Computed values

When the dissociation of adsorbed MoCl2 into adsorbed MoCl and Cl on I-precovered Mo(110) (6.2 I atoms per nm²) (slab cell with a surface area of 1.12 nm²) is calculated with optB88-vdW//rev-vdW-DF2 (remark: the same calculation in rev-vdW-DF2 missed its lab check on clean surfaces' barriers), the energy barrier for the surface reaction from the adsorbed initial state is 0.43 eV, the reverse Ea relative to isolated adsorbed products is 0.94 eV and the ETS(covered) − ETS(clean), both relative to the gas phase is 1.75 eV.
We ran r2SCAN+rVV10 on Br on S's site in free-standing monolayer 1T-PtS2 (remark: not checked against measurements) and found that its E_f^0 referenced to solid bromine and α-sulfur is 0.93 eV.
When substitutional point defect Si_N in an unsupported h-BN monolayer is calculated with rev-vdW-DF2 (remark: depends on the cell's size; not checked against measurements), the formation energy when neutral (from diamond-structure Si and N2 gas) is 7.51 eV.
When interstitial C in rhombohedral Sb2Te3 (R-3m) is calculated with r2SCAN+rVV10, the Q_Bader(C), q = -2 is -1.34 e.
When the dissociation of SiH4* into SiH3* and H* on the Si-terminated C54 TiSi2(111) surface precovered with 8.8 Br atoms/nm² (slab cell with a surface area of 1.36 nm²) is calculated with r2SCAN+rVV10//rev-vdW-DF2 (remark: the same calculation in rev-vdW-DF2 missed its lab check on clean surfaces' barriers; the surface itself rearranges; the layer rearranges into a lower form than its reference; the layer has a lower arrangement that the search missed; the barrier may be too high, as the path starts above the reactants' lowest state; counts from the reactant's rearranged layer; the top may be too high, as its layer is in a higher form than the reactant's; the search may have missed a lower arrangement of the layer; may include a further rebuilding of the surface; the layer is metastable), the energy barrier for the surface reaction from the adsorbed initial state is 1.15 eV.
When interstitial Ti in wurtzite GaN (P63mc) (net spin 1 μB at charge +3 and 2 μB at charge +2) is calculated with HISS (remark: such values missed their lab check), the vertical PL energy, conduction band electron captured by the defect at q = +3 is 0.77 eV, the vertical defect-to-conduction-band transition energy, initial charge +2 is 2.81 eV, the Eem for hole capture at q = +2 (vertical, if radiative) is 1.25 eV and the vertical optical transition energy for hole ionization at q = +3 is 3.29 eV.
We ran r2SCAN+rVV10 on the reaction Al-N + H2O → Al-OH + H-N of one molecule with one Al-N bond in glassy Al3O3N (at one 1.87 Å Al–N bond selected for a low transition-state energy, attacked Al coordinated by 2 O and 2 N, leaving N by 4 Al at 82°, 110° and 156° to that bond) (remark: a learned potential made the glass) and found that its zero-point correction to ETS, with the free gas and the empty glass as reference is 0.00 eV.
When gaseous SeOCl (name: chlorooxoselenium) is calculated with B2GP-PLYP-D3(BJ)//ωB97X-D3(BJ) (remark: a ground state's spin is unsure), the electron affinity E(optimized neutral) − E(optimized anion) is 2.20 eV.
We ran r2SCAN+rVV10 on one Al atom on free-standing pristine monolayer 1T-ZrS2 (at the transition state for passing through) (remark: the spin state depends on the k-mesh) and found that its m_Hirshfeld(Al) is 0.00 μ_B and its total spin moment of the cell is 1 μ_B.
We ran r2SCAN on near-interface N_O in an a-HfO2/a-InGaZn4O7 stack (0.5 Å into the a-InGaZn4O7 from interface 1) (remark: one site in one model; shallow levels aren't counted) and found that its preferred charge state for a Fermi level at the valence band top of amorphous InGaZn4O7 is 1 e and its thermodynamically stable charge state for EF at the a-InGaZn4O7 CBM is -1 e.
When an In atom (with a share of the trapped electrons; neighbours O at 2.12, 2.22, 2.27 and 2.28 Å; nearest metal In at 2.82 Å; 4.11 Å from the defect) at interstitial H (charge -1; as a hydroxyl; nearest metals In at 2.3 Å, Ga at 2.5 Å, In at 2.5 Å, Ga at 2.8 Å and Zn at 3.0 Å) in amorphous InGaZnO4 quenched at 3 K/ps is calculated with r2SCAN (remark: a learned potential made the glass; metals trap two of the electrons, and in HSE06 such forms are almost never as stable as charge +1), the sphere-projected s population difference for the same atom (defective minus defect-free) is 0.15.
We ran r2SCAN ΔSCF on r2SCAN+rVV10 geometries on a surface Ru atom (bonded to 6 Al and 4 Ru, and to O of the adsorbate; 0.1 Å above the adsorbate-free surface's top heavy atom) beside intact adsorbed SiMe3(OH) on bare RuAl(110) (coverage 1.00 per nm²) (remark: its lab check passed, but had no case like this; its calibration, in a metal, may not carry over) and found that its Fermi-referenced Ru 3d5/2 XPS binding energy calibrated to a single measured peak is 278.78 eV.